Simulation summary

Crystal  Symmetry  Theory  Remark  Mixing enthalpy with respect to P-4m2 MgZnO2 and P-4m2 CdZnO2 [meV/atom]
magnesium cadmium zinc oxide (Mg2CdZn3O6)  C2  r2SCAN+D3(BJ)-ATM  doubtful: it includes the strain energy of another functional's geometry  2.578
MgCd2Zn3O6  C2  DFT (LDA)  doubtful: it includes the strain energy of another functional's geometry  4.494